Simulation summary

Q: What does r²SCAN give for In4P2AsSb (space group P-4m2)?
A: The ΔEf is -0.3 eV per atom.

Q: What does BLYP give for WNi (space group Pmma, orthorhombic) (remark: doubtful: it includes the strain energy of another functional's geometry)?
A: The ΔEf is 0.1 eV per atom.

Task: estimate the HSE06 result for BeCdHg₃S₅ (space group R3m, rhombohedral).
Answer: ΔEf -0.4 eV per atom

Task: estimate the HSE06 result for CdRh₂In (space group Fm3̄m, cubic).
Answer: ΔEf -0.5 eV per atom